Crystal; Space group; System; Functional; Remark; Result
monoclinic HfO2; P2_1/c; complex formed by N at an interstitial site and Ti on the Hf site (N_i–Ti_Hf), total spin moment of 0 μB in the +3 charge state and 1 μB in the +2 charge state, with a metastable structure in the +3 charge state; HISS + one-dimensional multiphonon theory with HSE06 coupling; "the host also self-traps holes; the repulsion is overstated; such values missed their lab check badly, and real capture can be far faster"; σp (direct multiphonon, 300 K, q = +2) 7e-21 cm²
rutile GeO2; P4_2/mnm; N on the O site (N_O), spin state with total moment 1 μB for defect charge 0 and 0 μB for defect charge -1; r2SCAN + one-dimensional multiphonon theory with HSE06 coupling; "from an extrapolated curve; other routes probably dominate; near or past the s-wave limit, so it only shows fast capture; such values missed their lab check badly, and real capture can be far faster"; σp (direct multiphonon, 300 K, q = -1) 1e-13 cm²
beta-Si3N4; P63/m; Ge on Si's site next to P on Si's site, net spin 0 μB at charge +1 and 1 μB at charge 0; r2SCAN + one-dimensional multiphonon theory with HSE06 coupling; "one charge is never the lowest (negative U); from an extrapolated curve; near or past the s-wave limit, so it only shows fast capture; such values missed their lab check badly, and real capture can be far faster"; electron capture cross section by direct multiphonon emission at 300 K for the defect in charge state +1 2e-12 cm²
GaN; -; complex formed by a missing Ga atom and Ca on the Ga site (v_Ga–Ca_Ga), spin state with total moment 2 μB for defect charge -2 and 1 μB for defect charge -3; r2SCAN + one-dimensional multiphonon theory with HSE06 coupling; "one charge is never the lowest (negative U); the pair isn't bound at some charges; from an extrapolated curve; depends on where the coupling is taken; such values missed their lab check badly, and real capture can be far faster"; electron capture cross section by direct multiphonon emission at 300 K for the defect in charge state -2 1.2e-22 cm²
anatase TiO2; I41/amd; Cu on Ti's site, net spin 5 μB at charge +2 and 4 μB at charge +1; HISS + one-dimensional multiphonon theory with HSE06 coupling; "the same atoms are lower as another defect; a lower electronic state was found; a real capture probably passes through an excited state; the host also self-traps holes; such values missed their lab check badly, and real capture can be far faster"; σp (direct multiphonon, 300 K, q = +1) 1.7e-15 cm²
cubic Y2O3; Ia-3; H at an interstitial site (H_i), total spin moment of 1 μB in the 0 charge state and 0 μB in the -1 charge state, with a metastable structure in the 0 charge state; HSE06 + one-dimensional multiphonon theory; "one charge is never the lowest (negative U); the host also self-traps holes; from an extrapolated curve; near or past the s-wave limit, so it only shows fast capture; such values missed their lab check badly, and real capture can be far faster"; "σp (direct multiphonon, 300 K, q = -1) 1.5e-14 cm²; σp (direct multiphonon, 150 K, q = -1) 1.9e-14 cm²; σp (direct multiphonon, 450 K, q = -1) 1.5e-14 cm²; direct multiphonon rate coefficient for hole capture at T = 300 K into the defect with initial charge q = -1 1.1e-07 cm³/s; activation energy of the hole capture cross section near 300 K for charge state -1 0.00 eV"
baddeleyite (ZrO2); -; N on the O site (N_O), on O bonded to 3 Zr at 2.09 Å on average, magnetization 0 μB per cell at charge +3 and 1 μB per cell at charge +2, not the lowest-energy form at charge +3; HSE06 + one-dimensional multiphonon theory; "one charge is never the lowest (negative U); a lower electronic state was found; the host also self-traps holes; the repulsion is overstated; such values missed their lab check badly, and real capture can be far faster"; "σp (direct multiphonon, 300 K, q = +2) 1.3e-19 cm²; σp (direct multiphonon, 150 K, q = +2) 3.3e-21 cm²; σp (direct multiphonon, 450 K, q = +2) 8e-19 cm²; direct multiphonon rate coefficient for hole capture at T = 300 K into the defect with initial charge q = +2 8.3e-13 cm³/s; activation energy of the hole capture cross section near 300 K for charge state +2 0.13 eV"
AlN; -; As on the Al site (As_Al), spin state with total moment 1 μB for defect charge +1 and 0 μB for defect charge 0; HSE06 + one-dimensional multiphonon theory; "one charge is never the lowest (negative U); one vibration describes it poorly; other routes probably dominate; depends on where the coupling is taken; such values missed their lab check badly, and real capture can be far faster"; "electron capture cross section by direct multiphonon emission at 300 K for the defect in charge state +1 7.1e-18 cm²; electron capture cross section by direct multiphonon emission at 150 K for the defect in charge state +1 1.1e-17 cm²; electron capture cross section by direct multiphonon emission at 450 K for the defect in charge state +1 7.9e-18 cm²; electron trapping coefficient at 300 K via direct multiphonon emission, trap charge state +1 prior to capture 1.5e-10 cm³/s; Ea of the electron capture cross section around 300 K, defect initially in charge state +1 -0.01 eV"
cubic In2O3; -; complex formed by a missing In atom and F on the O site (v_In–F_O), on In bonded to 6 O at 2.19 Å on average, magnetization 1 μB per cell at charge -1 and 0 μB per cell at charge -2; HISS + one-dimensional multiphonon theory with HSE06 coupling; "one charge is never the lowest (negative U); other routes probably dominate; such values missed their lab check badly, and real capture can be far faster"; electron capture cross section by direct multiphonon emission at 300 K for the defect in charge state -1 1.3e-18 cm²
α-quartz SiO2; -; complex formed by Zr on the Si site and S on the O site (Zr_Si–S_O), spin state with total moment 0 μB for defect charge 0 and 1 μB for defect charge -1; HISS + one-dimensional multiphonon theory with HSE06 coupling; "depends on where the coupling is taken; such values missed their lab check badly, and real capture can be far faster"; electron capture cross section by direct multiphonon emission at 300 K for the defect in charge state 0 2.8e-14 cm²
BN; F-43m; vacancy of N, net spin 1 μB at charge 0 and 0 μB at charge -1; r2SCAN + one-dimensional multiphonon theory with HSE06 coupling; "a lower electronic state was found; from an extrapolated curve; other routes probably dominate; such values missed their lab check badly, and real capture can be far faster"; σp (direct multiphonon, 300 K, q = -1) 1.5e-20 cm²
rutile SnO2; P4_2/mnm; Pd on the Sn site (Pd_Sn), spin state with total moment 0 μB for defect charge 0 and 1 μB for defect charge -1; HSE06 + one-dimensional multiphonon theory; "other routes probably dominate; such values missed their lab check badly, and real capture can be far faster"; "σp (direct multiphonon, 300 K, q = -1) 9.9e-24 cm²; σp (direct multiphonon, 150 K, q = -1) 2.7e-24 cm²; σp (direct multiphonon, 450 K, q = -1) 7e-23 cm²; direct multiphonon rate coefficient for hole capture at T = 300 K into the defect with initial charge q = -1 9.8e-17 cm³/s; activation energy of the hole capture cross section near 300 K for charge state -1 0.10 eV"